First-principles data

orthorhombic Ba₂O₄Si (Pnma, orthorhombic) was studied in r²SCAN, where its ion-clamped dielectric constant (r²SCAN) equals 3.35.
the AsRh₂Sn(010) surface (P2₁/c, monoclinic) was studied in r²SCAN (remark: on (010), next to Rh), where its dissociation barrier of adsorbed H₂ (r2SCAN) equals 0.11 eV, its r2SCAN transition-state energy for H₂ dissociation equals -0.06 eV and its r²SCAN co-adsorption energy of adjacent H₂ fragments equals -0.20 eV.
Within r2SCAN+rVV10, AsSeSi (P2/m, monoclinic) is found to have a formation energy per atom of -0.24 eV atom⁻¹.
BC₁₆CrGa₁₅V₄₇ (Pm, monoclinic) was studied in r²SCAN, where its formation energy per atom equals -0.48 eV atom⁻¹.
Bi₁₂MoSSb₁₁Te₃₅ (P1, triclinic) was studied in r2SCAN+rVV10, where its V/N equals 33.5 Å3/atom.
K12Cd6Te11 (P1) was studied in r²SCAN, where its magnetic moment per atom equals 0.00 μB/atom.
the BaGa₄O₇(31-1) surface (C2/c, monoclinic) was studied in r²SCAN, where its ionization potential (IP) equals 6.40 eV.
F₆ZnZr (R-3, rhombohedral) was studied in HSE, where its calculated smallest valence-to-conduction band separation at the same k-point equals 8.66 eV.
GeScTa (Pnma, orthorhombic) was studied in r²SCAN, where its V/N equals 18.7 Å3/atom.
Within r²SCAN, ordered Co₃Ge₀.₅Si₀.₅ (R-3m, rhombohedral) is found to have a G of 92 GPa and a Young's modulus of elasticity of 241 GPa.
the O₅W₂(111) surface (C2/c, monoclinic) was studied in r²SCAN, where its WF equals 4.09 eV.
S₂Zn (Pnnm, orthorhombic) was studied in HSE, where its formation energy per atom equals -0.46 eV atom⁻¹.
Within r²SCAN, Sr4CaO5 (P3m1) is found to have a calculated density of 4.47 g/cm3 and an atomisation energy per atom of 5.26 eV atom⁻¹.
Within r²SCAN, Al₃CuTi₅ (P6₃/mcm, hexagonal) is found to have a max. atomic moment of 0.34 μ_B, a magnetic polarization J of 0.00 T, a magnitude of the spin polarization at the Fermi level of 0.00 % and an energy gain of the FM state over the most stable alternative spin configuration of -4 meV per magnetic atom.
C₉CuHf₂N₂Ta₈ (R-3m, rhombohedral) was studied in r²SCAN, where its calculated band gap E_g equals 0.00 eV.
Within r²SCAN, O₄Tl₄Zr (P-1, triclinic) is found to have a formation energy per atom of -1.58 eV atom⁻¹.